{"compound": "ditantalum silicide (Ta2Si)", "space_group": "I4/mcm, No. 140", "method": "GGA-PBE", "V/N [Å³ per atom]": 16}